First-principles data

amorphous In-Zn oxide (In:Zn = 1:1), In atom (bonded to 5 O; 2.20 Å from the defect) at an O vacancy (charge +2; the missing O was bonded to 2 In and 2 Zn; nearest metals In at 2.2 Å, Zn at 2.3 Å, Zn at 2.5 Å, In at 2.7 Å and Zn at 2.9 Å) by DFT-r2SCAN (remark: such values missed their lab check, which had only other elements; a learned potential made the glass; includes a lasting rearrangement of the glass; the sign means little, as η is near 1) -> ¹¹⁵In nuclear quadrupole coupling constant (C_Q) 299 MHz, asymmetry η_Q of the quadrupole coupling tensor 0.93
β-Ga2O3 (space group C2/m), In on Ga's site next to a vacancy of Ga, charge -2, spin 1/2, on the Ga site with 4 O at a mean 1.84 Å and the Ga site with 6 O at a mean 2.00 Å, about Cs symmetry, nucleus: Ga with 4 O at 1.83 to 1.87 Å, 4.29 Å from the atom with the most spin by DD-PBE0 on HSE06 geometries -> nuclear quadrupole coupling constant (NQCC) of gallium-69 14.4 MHz, N↑ − N↓ in the atom's Voronoi cell 0.000 electrons
non-crystalline In–Ga–Zn oxide with [In]:[Ga]:[Zn] = 4:1:1, O atom (bonded to 1 In, 1 Ga and 2 Zn; 3.08 Å from the defect) at an O vacancy with one H 3.7 Å away (charge -1; as H on metal; the missing O was bonded to 4 In; the metals nearest to the vacant site are Ga at 1.7 Å, In at 1.7 Å, In at 1.8 Å, In at 3.2 Å and Zn at 3.6 Å) by DFT-r2SCAN (remark: such values missed their lab check; a learned potential made the glass; it may ionize in a larger cell; metals trap two of the electrons, and in HSE06 such forms are almost never as stable as charge +1) -> nuclear quadrupole coupling constant C_Q of ¹⁷O 2.89 MHz, asymmetry η_Q of the quadrupole coupling tensor 0.62
S1 Zn1 (space group F-43m, cubic), silver interstitial at the Zn-core 30-degree Shockley partial, Burgers vector 1/6⟨112⟩, line along ⟨110⟩, glide plane (111), core structure: glide set, unreconstructed, one defect per 15.2 Å of line by HSE06 on r²SCAN geometries (remark: the same calculation in r2SCAN missed its lab check in Si; includes the potential of a charged line, which depends on the cell) -> E_b to the dislocation (E_b > 0 attractive), E_F − E_VBM = 1.05 eV 0.18 eV, E_b to the dislocation (E_b > 0 attractive), E_F − E_VBM = 2.42 eV 1.38 eV